Computed values

Within HSE06, SnPt2ReS8 (Cm, monoclinic) is found to have a total magnetic moment per atom of 0.25 μ_B/atom.

FeCoB2 (Pmn21, orthorhombic) was studied in r²SCAN+rVV10, where its total magnetic moment per atom equals 0.30 μ_B/atom.

Within HSE03, Cs2MnCl6 (Fm-3m, cubic) is found to have a total magnetic moment per atom of 0.33 μ_B/atom.

Within PBE, Hf2Ti3Ni3Ga (P63/mcm, hexagonal) is found to have a total magnetic moment per atom of 0.00 μ_B/atom.

Within PBE, NaEuCd2 (P4/mmm, tetragonal) is found to have a total magnetic moment per atom of 1.81 μ_B/atom.

Within LDA, MnFePdNi (Pmmm) is found to have a total magnetic moment per atom of 1.77 μ_B/atom.

Within revPBE, Ru3Co4Ni (Amm2, orthorhombic) (on the lattice of Fe3Co4Ni) is found to have a total magnetic moment per atom of 0.60 μ_B/atom.

FeCoPdAu (Pmmm, orthorhombic) (on the lattice of FeCoPdNi) was studied in PBEsol, where its total magnetic moment per atom equals 1.19 μ_B/atom.

Co6TaGeSi (P-6) was studied in r2SCAN, where its total magnetic moment per atom equals 0.55 μ_B/atom.

Hf3CrN4 (C2/m, monoclinic) (on the lattice of Ti3CrN4) was studied in PBE, where its total magnetic moment per atom equals 0.11 μ_B/atom.

Within PBE, LiFeS2 (C2/m, monoclinic) is found to have a total magnetic moment per atom of 0.00 μ_B/atom.

Within LDA, rhenium hexachloride (R-3, rhombohedral) (at 2 GPa) is found to have a total magnetic moment per atom of 0.00 μ_B/atom.

Within WC, CrFeB2 (Pmc21, orthorhombic) is found to have a total magnetic moment per atom of 0.46 μ_B/atom.

Sb2TaOsO8 (I-4, tetragonal) was studied in AM05, where its total magnetic moment per atom equals 0.06 μ_B/atom.

Within PBEsol, Fe5Co2Ni3 (P4/mmm, tetragonal) (+3.38% shear strain between [001] and [110]) is found to have a total magnetic moment per atom of 1.74 μ_B/atom.

Co4Pd8PbSb3 (Pmm2, orthorhombic) was studied in PBE, where its total magnetic moment per atom equals 0.40 μ_B/atom.

VSnS2Se2 (P3m1, trigonal) (-1.6% biaxial strain in the (0001) plane) was studied in r²SCAN+D3(BJ), where its total magnetic moment per atom equals 0.17 μ_B/atom.

MnFeAlAs (P21, monoclinic) (+1% uniaxial strain along [100]) was studied in PBEsol, where its total magnetic moment per atom equals 0.78 μ_B/atom.

Within PBE, FeNi5 (P-3m1, trigonal) (+2.4% uniaxial strain along [0001], other dimensions held) is found to have a total magnetic moment per atom of 0.96 μ_B/atom.

CoZnCrO4 (Imma, orthorhombic) was studied in PBE+U, where its total magnetic moment per atom equals 0.00 μ_B/atom.

Within PBEsol, CdCo4O5 (I-4m2, tetragonal) is found to have a total magnetic moment per atom of 1.06 μ_B/atom.

Ru2Co2Cu3Al7 (P4mm, tetragonal) (at 6 GPa) was studied in PBE, where its total magnetic moment per atom equals 0.02 μ_B/atom.

Within mBJ, wolframite nickel tungstate (+0.75% biaxial strain in the (001) plane) is found to have a total magnetic moment per atom of 0.33 μ_B/atom.

Within PBE+U, nickel stannate (R-3, rhombohedral) is found to have a total magnetic moment per atom of 0.00 μ_B/atom.